DFT results

Crystal & Symmetry & Theory & Result \\
\hline
Cd$_2$K$_2$Ge$_2$O$_7$ & C222$_1$ & PBE0 & static dielectric constant ε$_0$ 7.6 \\
Sc2CS & R-3m & r²SCAN & bulk elastic modulus 132 GPa \\